Simulation summary

We ran PET-OMat-S (machine-learned potential) on HfPtPdZn in I-4m2, #119 and found that its wavenumber of the lowest-lying optical phonon at the Brillouin zone centre (negative if imaginary) is 102.2 cm^-1. We ran PET-OMat-S (machine-learned potential) on NbMoSi2 in P3m1, #156 and found that its wavenumber of the lowest-lying optical phonon at the Brillouin zone centre (negative if imaginary) is 107.5 cm^-1. We ran SevenNet-l3i5 (machine-learned potential) on SrMg2Pd in R3m, #160 and found that its wavenumber of the lowest-lying optical phonon at the Brillouin zone centre (negative if imaginary) is 76.03 cm^-1. We ran PBEsol on Cu2Ga3 in P-3m1, #164 (on the lattice of Cu2Al3) and found that its wavenumber of the lowest-lying optical phonon at the Brillouin zone centre (negative if imaginary) is 95.77 cm^-1. When wolframite-type zinc molybdate (-4.5% biaxial strain in the (100) plane, other dimensions held) is calculated with PBEsol, the wavenumber of the lowest-lying optical phonon at the Brillouin zone centre (negative if imaginary) is 121.7 cm^-1. We ran r2SCAN on NbGa3 in I4/mmm (+0.8% uniaxial strain along [001]) and found that its wavenumber of the lowest-lying optical phonon at the Brillouin zone centre (negative if imaginary) is 82.13 cm^-1. We ran PBEsol on half-Heusler MgCuSb in F-43m and found that its wavenumber of the lowest-lying optical phonon at the Brillouin zone centre (negative if imaginary) is 166.4 cm^-1. We ran r2SCAN on ordered AgAlS0.5Se1.5 in C2, #5 and found that its wavenumber of the lowest-lying optical phonon at the Brillouin zone centre (negative if imaginary) is 26.25 cm^-1, its mean electronic dielectric constant ε∞ is 5.898 and its orientationally averaged refractive index in the long-wavelength limit is 2.429. We ran PBEsol on HfZrCo2Zn in Imm2, #44 (+2.25% uniaxial strain along [010]) and found that its wavenumber of the lowest-lying optical phonon at the Brillouin zone centre (negative if imaginary) is 130.8 cm^-1. We ran MACE-MPA-0 (machine-learned potential) on RuCu5 in Cmmm, #65 and found that its wavenumber of the lowest-lying optical phonon at the Brillouin zone centre (negative if imaginary) is 129.7 cm^-1. We ran PBEsol on Sc2HfInC in P4/mmm, #123 and found that its wavenumber of the lowest-lying optical phonon at the Brillouin zone centre (negative if imaginary) is 123.4 cm^-1. We ran r2SCAN on niobium monoxide in P4/nmm, #129 and found that its wavenumber of the lowest-lying optical phonon at the Brillouin zone centre (negative if imaginary) is -207.6 cm^-1.